Calculated properties

r2SCAN+rVV10 predicts that GaN(0001) with 75% of the surface Ga atoms terminated by NH2 and 25% by NH3, after adsorption of 7.6 HF/nm² (1.05 nm² cell) (remark: from a provisional projection; the polar slab has an unscreened field) has a F-Ga ICOHP (avg.), added F attached to 1 Ga of -6.42 eV and an average F–Ga ICOBI of added F atoms coordinated to 1 Ga of 0.57.